compound; space group; system; theory; remark; result
ordered Sc₀.₅In₀.₂₅Al₀.₂₅N; R3m, #160; -; PBEsol; -; "hole conductivity effective mass (directional harmonic mean) 0.608 m_0; polycrystalline shear modulus in the Voigt-Reuss-Hill approximation 135.1 GPa; Young's modulus (Voigt–Reuss–Hill average) 334.4 GPa; elastic stiffness coefficient c11 411.1 GPa; elastic stiffness coefficient c12 127.7 GPa"
Ga4SeS3Te2; Cm; -; WC; doubtful; hole conductivity effective mass (directional harmonic mean) 0.535 m_0
Br₃ClNaOV; P1, #1; -; r2SCAN+rVV10; doubtful; hole conductivity effective mass (directional harmonic mean) 1.354 m_0
PbSSeSn; R3m, #160; -; GLLB-SC; doubtful: the gap is so narrow that the bands may be inverted; hole conductivity effective mass (directional harmonic mean) 0.084 m_0
AsMgNaO₄; I-4, #82; -; LDA; doubtful; hole conductivity effective mass (directional harmonic mean) 7.569 m_0
lithium zinc arsenide (LiZnAs); P4/nmm, #129; -; LDA; -; hole conductivity effective mass (directional harmonic mean) 0.243 m_0
Li₂Pb₂S₃; C2/m, #12; -; r2SCAN; -; hole conductivity effective mass (directional harmonic mean) 0.661 m_0
AuK₂NaO; P4/mmm, #123; -; SOGGA11; doubtful; hole conductivity effective mass (directional harmonic mean) 2.898 m_0
ordered Ga₀.₈Al₀.₂Sb; I-4m2, #119; -; AM05; doubtful: the gap is so narrow that the bands may be inverted; hole conductivity effective mass (directional harmonic mean) 0.041 m_0
I₆NaRb₂Rh; P-3m1, #164; -; PBEsol; -; "hole conductivity effective mass (directional harmonic mean) 0.988 m_0; polycrystalline shear modulus in the Voigt-Reuss-Hill approximation 3.79 GPa; Young's modulus (Voigt–Reuss–Hill average) 9.81 GPa; elastic stiffness coefficient c11 20.40 GPa; elastic stiffness coefficient c12 6.78 GPa; elastic stiffness coefficient c13 1.99 GPa"
Cs₄Sb₂Zn; R-3m, #166; -; AK13; -; hole conductivity effective mass (directional harmonic mean) 2.305 m_0
LiCdBiF6; P3; -; r2SCAN+D3(BJ)+SOC; -; hole conductivity effective mass (directional harmonic mean) 1.673 m_0
CdGeNa₂S₄; I-4, #82; -; PBEsol; doubtful; hole conductivity effective mass (directional harmonic mean) 0.677 m_0
K2HgSiS3Se; Cm; -; N12; doubtful; hole conductivity effective mass (directional harmonic mean) 1.459 m_0
Ba₄PoTe₃; Pm-3m, #221; -; r2SCAN; -; "hole conductivity effective mass (directional harmonic mean) 0.402 m_0; frequency of the highest optical mode at Γ in the computed cell 96.89 1/cm; enthalpy of mixing ΔH_mix from the Fm-3m end members BaPo and BaTe 2.934 meV atom⁻¹"
ClH₂K₃; P-3m1, #164; -; PBEsol; doubtful; hole conductivity effective mass (directional harmonic mean) 5.124 m_0
Bi₂Ge₂O₇; C2/m, #12; -; PBEsol; -; hole conductivity effective mass (directional harmonic mean) 1.133 m_0
ordered ZnS₀.₂₅Se₀.₅Te₀.₂₅; Pmm2, #25; -; PBEsol; -; "hole conductivity effective mass (directional harmonic mean) 0.236 m_0; polycrystalline shear modulus in the Voigt-Reuss-Hill approximation 28.35 GPa; Young's modulus (Voigt–Reuss–Hill average) 74.04 GPa; ν_VRH 0.306; longitudinal sound velocity v_l (polycrystalline) 4.386 km/s"
ZnSiO3; C2/m; -; r2SCAN; doubtful; hole conductivity effective mass (directional harmonic mean) 1.255 m_0
HgSe₂Sn; P6₃mc, #186; -; r2SCAN; -; hole conductivity effective mass (directional harmonic mean) 1.031 m_0
P₂SrZn₂; P-3m1, #164; at 3 gigapascals; PBEsol+D3(BJ); -; hole conductivity effective mass (directional harmonic mean) 0.214 m_0
ordered In₀.₂₅Al₀.₂₅Ga₀.₅As₀.₅Sb₀.₅; Pm, #6; -; HSE06; -; "hole conductivity effective mass (directional harmonic mean) 0.142 m_0; enthalpy of mixing ΔH_mix from the Pm end members InGa₃As₂Sb₂ and InAl₃As₂Sb₂ 1.382 meV atom⁻¹"
F₄Lu₃S₄Sc; I4mm, #107; -; MVS; doubtful; hole conductivity effective mass (directional harmonic mean) 0.527 m_0
K3Tl2InO6; C2/m; -; PBEsol; doubtful; hole conductivity effective mass (directional harmonic mean) 1.174 m_0